formula & case & functional & zero phonon line (hole capture at charge 0) [eV] & relaxation energy (hole capture at charge 0) [eV] & mean phonon energy (hole capture at charge 0) [meV] & lower bound on the Huang Rhys factor (hole capture at charge 0) & classical barrier to nonradiative capture (hole capture at charge 0) [eV] & emission width at 300 K (hole capture at charge 0) [eV] \\
\hline
cubic strontium titanate & substitutional tin impurity at the strontium site & r²SCAN with HSE06 band edges & 1.68 & 1.06 & 39 & 26.9 & 0.09 & 0.60 \\